First-principles data

single Cu adatom on 3% biaxially tensile-strained Ta(110) by r2SCAN+rVV10 => adatom–Ta bond length (shortest) at the lowest-barrier diffusion transition state 2.51 Å, h_TS of the easiest hop (zero at the clean surface's outermost atom) 1.96 Å, net atomic charge from Bader analysis at the saddle of the easiest hop -0.45 e, magnitude of the Hirshfeld atomic spin population N↑ − N↓ of the adatom at the easiest hop's saddle point 0.00 μB